We ran DFT-PBEsol on Al3Ni (11-20) [R-3m] (5.7 Å film) and found that its E_surf is 1.55 J m⁻².